First-principles data

## cyclodecasulfur (S) (C2/c, No. 15)
BSE on r2SCAN results
linear dichroism of the S K edge: 0.63 Mb
depth of the S K edge's first peak under the conduction band by the Bethe-Salpeter equation: 2.0 eV